Calculated properties

amorphous InGaZnO4 of low density (5.24 g/cm³), O atom (of a hydroxyl; neighbours In at 2.18 Å (which has 3 O), In at 2.38 Å (6 O), In at 2.42 Å (5 O); H at 0.969 Å; 0.97 Å from the defect) at interstitial H (charge -1; as a hydroxyl; nearest metals Ga at 2.6 Å, In at 2.7 Å, In at 2.7 Å, In at 2.9 Å and Zn at 3.0 Å) / HSE06 on r2SCAN geometries (remark: such values missed their lab check; a learned potential made the glass; metals trap two of the electrons, and in HSE06 such forms are almost never as stable as charge +1; includes a lasting rearrangement of the glass) / ¹⁷O NMR quadrupolar coupling parameter C_Q -6.46 MHz / ηQ 0.54